With r²SCAN on r²SCAN+rVV10 geometries, we obtain for a surface Cu atom (bonded to H and 9 Cu, and to Si of the adsorbate; 0.1 Å above the adsorbate-free surface's top heavy atom) beside intact adsorbed SiH3 on bare Cu(111) (coverage 1.14 per nm²) a Bader effective charge of copper in the ground state of 0.05 e and a Q<sub>Bader</sub> of Cu (final state, incl. core-hole charge) of 0.57 e.